First-principles data

Nb6FeCo in Pm-3 by DFT (r2SCAN) -> Nb 4d partial density of states at the Fermi level per eV per Nb atom 0.81, Co 3d partial density of states at the Fermi level per eV per Co atom 0.83, Fe 3d partial density of states at the Fermi level per eV per Fe atom 0.87
CrPuS3 in Pnma by DFT (r2SCAN) -> Cr 3d partial density of states at the Fermi level per eV per Cr atom 0.009, Pu 6d partial density of states at the Fermi level per eV per Pu atom 0.022, Pu 5f partial density of states at the Fermi level per eV per Pu atom 0.31, S 3p partial density of states at the Fermi level per eV per S atom 0.014
V4W2Al3 in P-1 by DFT (r2SCAN) -> V 3d partial density of states at the Fermi level per eV per V atom 0.84, W 5d partial density of states at the Fermi level per eV per W atom 0.38, Al 3p partial density of states at the Fermi level per eV per Al atom 0.095
Ca2Pd5Al2Sn in P4/mbm by DFT (r2SCAN) -> Ca 3d partial density of states at the Fermi level per eV per Ca atom 0.27, Pd 4d partial density of states at the Fermi level per eV per Pd atom 0.20, Al 3p partial density of states at the Fermi level per eV per Al atom 0.47, Sn 5s partial density of states at the Fermi level per eV per Sn atom 0.11, Sn 5p partial density of states at the Fermi level per eV per Sn atom 0.38
Ca2NiCu in R3m by r2SCAN+rVV10 -> Ca 3d partial density of states at the Fermi level per eV per Ca atom 0.43, Ni 3d partial density of states at the Fermi level per eV per Ni atom 0.65, Cu 3d partial density of states at the Fermi level per eV per Cu atom 0.15
LaFe5P3 in Cmcm by DFT (r2SCAN) -> La 5d partial density of states at the Fermi level per eV per La atom 0.31, La 4f partial density of states at the Fermi level per eV per La atom 0.11, Fe 3d partial density of states at the Fermi level per eV per Fe atom 0.62, P 3p partial density of states at the Fermi level per eV per P atom 0.26
HfPd2Si2 in I4/mmm by DFT (r2SCAN) -> Hf 5d partial density of states at the Fermi level per eV per Hf atom 0.82, Pd 4d partial density of states at the Fermi level per eV per Pd atom 0.32, Si 3p partial density of states at the Fermi level per eV per Si atom 0.23
BaFe2Ga3 in Cmcm by DFT (r2SCAN) -> Ba 5d partial density of states at the Fermi level per eV per Ba atom 0.52, Fe 3d partial density of states at the Fermi level per eV per Fe atom 0.94, Ga 4s partial density of states at the Fermi level per eV per Ga atom 0.024, Ga 4p partial density of states at the Fermi level per eV per Ga atom 0.21
Sc2CoNi3 in P6_3/mmc by DFT (r2SCAN) -> Sc 3d partial density of states at the Fermi level per eV per Sc atom 0.40, Co 3d partial density of states at the Fermi level per eV per Co atom 0.73, Ni 3d partial density of states at the Fermi level per eV per Ni atom 0.45
ScAlSn in Cmcm by DFT (r2SCAN) -> Sc 3d partial density of states at the Fermi level per eV per Sc atom 0.53, Al 3p partial density of states at the Fermi level per eV per Al atom 0.11, Sn 5s partial density of states at the Fermi level per eV per Sn atom 0.011, Sn 5p partial density of states at the Fermi level per eV per Sn atom 0.33
VCr2Ga in Ama2 by DFT (r2SCAN) -> V 3d partial density of states at the Fermi level per eV per V atom 0.74, Cr 3d partial density of states at the Fermi level per eV per Cr atom 0.45, Ga 4s partial density of states at the Fermi level per eV per Ga atom 0.032, Ga 4p partial density of states at the Fermi level per eV per Ga atom 0.21
YNiRu2B in P4/mmm by DFT (r2SCAN) -> Y 4d partial density of states at the Fermi level per eV per Y atom 0.11, Ni 3d partial density of states at the Fermi level per eV per Ni atom 0.72, Ru 4d partial density of states at the Fermi level per eV per Ru atom 1.11, B 2p partial density of states at the Fermi level per eV per B atom 0.055
La12In3Bi in P4/mmm by DFT (r2SCAN) -> La 5d partial density of states at the Fermi level per eV per La atom 1.25, La 4f partial density of states at the Fermi level per eV per La atom 0.13, In 5s partial density of states at the Fermi level per eV per In atom 0.014, In 5p partial density of states at the Fermi level per eV per In atom 0.57, Bi 6s partial density of states at the Fermi level per eV per Bi atom 0.011, Bi 6p partial density of states at the Fermi level per eV per Bi atom 0.22
Hf6Ru7Ga16 in Fm-3m by DFT (r2SCAN) -> Hf 5d partial density of states at the Fermi level per eV per Hf atom 0.77, Ru 4d partial density of states at the Fermi level per eV per Ru atom 0.60, Ga 4s partial density of states at the Fermi level per eV per Ga atom 0.047, Ga 4p partial density of states at the Fermi level per eV per Ga atom 0.17
Ti2VB6 in P6/mmm by DFT (r2SCAN) -> Ti 3d partial density of states at the Fermi level per eV per Ti atom 0.51, V 3d partial density of states at the Fermi level per eV per V atom 1.07, B 2p partial density of states at the Fermi level per eV per B atom 0.054
Ca2RhPd in P4/mmm by DFT (r2SCAN) -> Ca 3d partial density of states at the Fermi level per eV per Ca atom 0.19, Rh 4d partial density of states at the Fermi level per eV per Rh atom 0.34, Pd 4d partial density of states at the Fermi level per eV per Pd atom 0.091
Ba4Mg3Al in P4/mmm by DFT (r2SCAN) -> Ba 5d partial density of states at the Fermi level per eV per Ba atom 0.91, Al 3p partial density of states at the Fermi level per eV per Al atom 0.93
ordered Sr0.5Ca0.5Sn3 in P-6m2 by DFT (r2SCAN) -> Sr 4d partial density of states at the Fermi level per eV per Sr atom 0.26, Ca 3d partial density of states at the Fermi level per eV per Ca atom 0.26, Sn 5s partial density of states at the Fermi level per eV per Sn atom 0.080, Sn 5p partial density of states at the Fermi level per eV per Sn atom 0.39
CaBiMgO4 in Imma by DFT (r2SCAN) -> Ca 3d partial density of states at the Fermi level per eV per Ca atom 0.056, Bi 6s partial density of states at the Fermi level per eV per Bi atom 0.43, Bi 6p partial density of states at the Fermi level per eV per Bi atom 0.003, O 2p partial density of states at the Fermi level per eV per O atom 0.27
V4Mo3Ru in P4/mmm by DFT (r2SCAN) -> V 3d partial density of states at the Fermi level per eV per V atom 0.44, Mo 4d partial density of states at the Fermi level per eV per Mo atom 0.43, Ru 4d partial density of states at the Fermi level per eV per Ru atom 0.34
ordered Zr0.5Ti0.5Ni in P2_1/m by DFT (r2SCAN) -> Zr 4d partial density of states at the Fermi level per eV per Zr atom 0.68, Ti 3d partial density of states at the Fermi level per eV per Ti atom 0.75, Ni 3d partial density of states at the Fermi level per eV per Ni atom 0.24
Cu7Au3Ga4 in C2/m by DFT (r2SCAN) -> Cu 3d partial density of states at the Fermi level per eV per Cu atom 0.10, Au 5d partial density of states at the Fermi level per eV per Au atom 0.099, Ga 4s partial density of states at the Fermi level per eV per Ga atom 0.088, Ga 4p partial density of states at the Fermi level per eV per Ga atom 0.40
Co2IrSi in F-43m by DFT (r2SCAN) -> Co 3d partial density of states at the Fermi level per eV per Co atom 0.75, Ir 5d partial density of states at the Fermi level per eV per Ir atom 0.40, Si 3p partial density of states at the Fermi level per eV per Si atom 0.16
MnNi2Cu in P4/mmm by DFT (r2SCAN) -> Mn 3d partial density of states at the Fermi level per eV per Mn atom 0.26, Ni 3d partial density of states at the Fermi level per eV per Ni atom 0.50, Cu 3d partial density of states at the Fermi level per eV per Cu atom 0.15
Cu2PtAl in F-43m by DFT (r2SCAN) -> Cu 3d partial density of states at the Fermi level per eV per Cu atom 0.11, Pt 5d partial density of states at the Fermi level per eV per Pt atom 0.26, Al 3p partial density of states at the Fermi level per eV per Al atom 0.38
BaAu11Al in C2/m by DFT (r2SCAN) -> Ba 5d partial density of states at the Fermi level per eV per Ba atom 0.34, Au 5d partial density of states at the Fermi level per eV per Au atom 0.073, Al 3p partial density of states at the Fermi level per eV per Al atom 0.43
ScMg4Pd5 in P4/mmm by DFT (r2SCAN) -> Sc 3d partial density of states at the Fermi level per eV per Sc atom 0.55, Pd 4d partial density of states at the Fermi level per eV per Pd atom 0.19
NiPtZn2 in I4/mmm by DFT (r2SCAN) -> Ni 3d partial density of states at the Fermi level per eV per Ni atom 0.45, Pt 5d partial density of states at the Fermi level per eV per Pt atom 0.17, Zn 3d partial density of states at the Fermi level per eV per Zn atom 0.009
CaScTaIr2 in I-4m2 by DFT (r2SCAN) -> Ca 3d partial density of states at the Fermi level per eV per Ca atom 0.33, Sc 3d partial density of states at the Fermi level per eV per Sc atom 0.57, Ta 5d partial density of states at the Fermi level per eV per Ta atom 1.40, Ir 5d partial density of states at the Fermi level per eV per Ir atom 0.25
ScCoIr2B in P4/mmm by DFT (r2SCAN) -> Sc 3d partial density of states at the Fermi level per eV per Sc atom 0.088, Co 3d partial density of states at the Fermi level per eV per Co atom 0.62, Ir 5d partial density of states at the Fermi level per eV per Ir atom 0.21, B 2p partial density of states at the Fermi level per eV per B atom 0.14
La3Au2Ga3 in Cmcm by DFT (r2SCAN) -> La 5d partial density of states at the Fermi level per eV per La atom 0.86, La 4f partial density of states at the Fermi level per eV per La atom 0.13, Au 5d partial density of states at the Fermi level per eV per Au atom 0.11, Ga 4s partial density of states at the Fermi level per eV per Ga atom 0.020, Ga 4p partial density of states at the Fermi level per eV per Ga atom 0.77
Na2Ba3Pd in Cmmm by DFT (r2SCAN) -> Ba 5d partial density of states at the Fermi level per eV per Ba atom 0.76, Pd 4d partial density of states at the Fermi level per eV per Pd atom 0.042